ordered Rb₂Se₀.₅S₀.₅ (space group P4/mmm) | rev-vdW-DF2 | net magnetic moment μ 0.0 Bohr magnetons per atom
zirconium nitride fluoride (ZrNF) (space group P2₁/c) | r2SCAN+rVV10 | net magnetic moment μ 0.0 Bohr magnetons per atom
Ra₂CePtO₆ (radium cerium platinum oxide) (space group Fm-3m) | r2SCAN+U | net magnetic moment μ 0.0 Bohr magnetons per atom
HfBe2 (space group P63/mmc) | r2SCAN meta-GGA | net magnetic moment μ 0.0 Bohr magnetons per atom
BaLu₂Hf₄S₁₂ (barium lutetium hafnium sulfide) (space group Cmcm) | r2SCAN+rVV10 | net magnetic moment μ 0.0 Bohr magnetons per atom
GePH (space group R3m) | HSE06+D3 | net magnetic moment μ 0.0 Bohr magnetons per atom
nickel(II) sulfide (NiS) (space group Cmcm) | r2SCAN meta-GGA | net magnetic moment μ 0.0 Bohr magnetons per atom
YAl₃C₃ (yttrium aluminum carbide) (space group Pnma) | r2SCAN meta-GGA | net magnetic moment μ 0.0 Bohr magnetons per atom
Cs₈PdSn₇I₈O₄₈ (space group P312) | r2SCANh | net magnetic moment μ 0.0 Bohr magnetons per atom
Mg₁₅Hf₁₅VRuB₆₄ (space group P6/mmm) | r2SCAN meta-GGA (remark: the magnetic order is undecided) | net magnetic moment μ 0.0 Bohr magnetons per atom
MgHfW3O12 (space group P213) | r2SCAN meta-GGA | net magnetic moment μ 0.0 Bohr magnetons per atom
YAgBr2Cl2 (space group Cmmm) | HSEsol | net magnetic moment μ 0.0 Bohr magnetons per atom
NiCo3As4Te4 (space group R3) | r2SCAN meta-GGA | net magnetic moment μ 0.1 Bohr magnetons per atom
TaW3C4 (space group P63/mmc) | r2SCAN meta-GGA | net magnetic moment μ 0.0 Bohr magnetons per atom
MoTe2 (space group P-62c) | r2SCAN meta-GGA | net magnetic moment μ 0.0 Bohr magnetons per atom
ordered ZnSe₀.₅S₀.₅ (space group P-4m2) | r2SCAN meta-GGA | net magnetic moment μ 0.0 Bohr magnetons per atom